{"compound": "gas-phase dissociative electron attachment e⁻ + BMe2(SiCl3) → BMe2 + SiCl3⁻", "method": "PBE0-D3(BJ)//ωB97X-D3(BJ)", "remark": "not checked against measurements", "thermodynamic threshold energy at 0 K [eV]": 0.90}
{"compound": "an isolated pair of neutral Ar and Rh atoms", "system": "lowest electronic state found, relative to the separate atoms", "method": "scalar-relativistic CCSD(T)", "remark": "not checked against measurements", "interaction energy at a separation of 2.2 Å [eV]": 0.351, "interaction energy at a separation of 2.6 Å [eV]": 0.204, "interaction energy at a separation of 2.8 Å [eV]": 0.094, "interaction energy at a separation of 3 Å [eV]": 0.040}
{"compound": "PtAl₂ (platinum dialuminide)", "space_group": "No. 225", "system": "C at a vacancy trap on the Al sublattice, C next to 4 Al and 1 Pt, host Pt displaced off the lattice sites, including the vacancy's formation, C taken from CH4 with release of H2, removed Al referred to the pure element", "method": "RPBE on rescaled r2SCAN geometries", "remark": "not checked against measurements", "solution energy without ZPE correction [eV]": 5.22, "energy of solution corrected for zero-point vibrations using r2SCAN frequencies [eV]": 4.66}
{"compound": "amorphous indium-gallium oxide (3:1 In:Ga)", "system": "O atom (bonded to 3 In and 1 Ga; to 2 In and 1 Ga without the defect; 3.46 Å from the defect) at interstitial H (charge -1; as H on metal; nearest metals In at 1.8 Å, In at 2.0 Å, Ga at 3.3 Å, Ga at 3.4 Å and Ga at 3.5 Å)", "method": "HSE06 on r2SCAN geometries", "remark": "such values missed their lab check; a learned potential made the glass; usually not the lowest form at this charge; includes a lasting rearrangement of the glass", "NQCC C_Q for ¹⁷O [MHz]": 2.56}